Calculated properties

Fe5 Pd1 Pt6 (space group Cmmm) by DFT (PBEsol) => formation enthalpy -0.20 eV per atom
Hf1 O6 Pb2 Sn1 (space group Fm-3m) by HSE06 hybrid DFT (remark: doubtful: it includes the strain energy of another functional's geometry) => formation enthalpy -1.95 eV per atom
Ni2 Rh1 Sn1 (space group P4/mmm) by RPA@r2SCAN (remark: doubtful: it includes the strain energy of another functional's geometry) => formation enthalpy -0.27 eV per atom
Hg2 Mg1 Te3 (space group I4/mmm) by MACE-MPA-0 (machine-learned potential) => formation enthalpy -0.29 eV per atom
V5W2 (space group R-3m) by PET-MAD-S 1.6 (machine-learned potential) => formation enthalpy -0.08 eV per atom
Li2SnTe3 (space group Imm2) by DFT (PBEsol) => formation enthalpy -0.53 eV per atom
Ba2SiSSe3 (space group P21/m) by OFR2 (remark: doubtful: it includes the strain energy of another functional's geometry) => formation enthalpy -1.61 eV per atom
Ge1 O4 Ti1 (space group I-4m2) by RPA@r2SCAN => formation enthalpy -2.46 eV per atom
Ag1 Cu5 (space group P-62m) by DFT (PBEsol) => formation enthalpy 0.07 eV per atom
Lu1 N2 Y1 (space group P-3m1) by HSE06 hybrid DFT => formation enthalpy -1.91 eV per atom
Al2 N2 Nb1 Ti3 (space group P3m1) by DFT (PBEsol) => formation enthalpy -1.20 eV per atom
Ga1 La1 Zn1 (space group C2/m) by PET-OMat-S (machine-learned potential) => formation enthalpy -0.56 eV per atom
Al2 As1 In4 P5 (space group P3m1) by r2SCAN meta-GGA => formation enthalpy -0.46 eV per atom
Au3 Gd1 Li2 (space group P4/mmm) by DFT (PBEsol) => formation enthalpy -0.60 eV per atom
BaNi2Si (space group P63/mmc) by MACE-MPA-0 (machine-learned potential) => formation enthalpy -0.43 eV per atom
Al4 In1 N7 Sc2 (space group R3m) by DFT (PBEsol) => formation enthalpy -1.26 eV per atom
Ag1 Bi1 Sr2 (space group Fm-3m) by HSE06 hybrid DFT (remark: doubtful: it includes the strain energy of another functional's geometry) => formation enthalpy -0.70 eV per atom
TiNi4Cu5 (space group P4/mmm) by PET-OMat-S (machine-learned potential) => formation enthalpy 0.04 eV per atom
C1 Cd1 Zr2 (space group P6_3/mmc) by HSE06 hybrid DFT => formation enthalpy -0.66 eV per atom
Be1 Cd1 S4 Zn2 (space group I-42m) by optB86b-vdW (remark: doubtful: it includes the strain energy of another functional's geometry) => formation enthalpy -0.93 eV per atom
As2 Bi1 In4 Sb1 (space group C2) by DFT (PBEsol) => formation enthalpy -0.07 eV per atom
Al5 Ni1 Ta1 Ti1 (space group P4/mmm) by SevenNet-0 (machine-learned potential) => formation enthalpy -0.34 eV per atom
Br5 Cs2 O1 Ta1 (space group I4mm) by r2SCAN meta-GGA => formation enthalpy -1.94 eV per atom
Co6 Pt5 Ti1 (space group Cmmm) by rVV10 (remark: doubtful: it includes the strain energy of another functional's geometry) => formation enthalpy -0.17 eV per atom